a-SiO2 with a surface OH coverage of 4.1 per nm², tris(tert-butoxy)(hydroxy)silane adsorbed on a full inhibitor layer of (dimethylamino)trimethylsilane (bound by SiMe3(NMe2) + H* → SiC3H9* + C2H7N; 2.8 per nm²), 1.45 nm² cell | r2SCAN+rVV10 (remark: one patch of a glass that a learned potential made; the slab has a lower form) | nearest-neighbour distance from the molecule's H to inhibitor C 2.50 Å | Si height of the precursor above the pristine layer's top heavy atom 2.0 Å | net QTAIM (Bader) charge of the adsorbed species -0.01 e
a-HfO2 with a surface OH coverage of 6.7 per nm², tetrakis(ethylmethylamido)hafnium adsorbed on a full inhibitor layer of acetic acid (bound by AcOH + OH* → C2H3O2* + H2O; 6.7 per nm²), 1.19 nm² cell | r2SCAN+rVV10 (remark: one patch of a glass that a learned potential made) | nearest-neighbour distance from the molecule's H to inhibitor C 2.52 Å | Hf height of the precursor above the pristine layer's top heavy atom 2.5 Å | net QTAIM (Bader) charge of the adsorbed species 0.02 e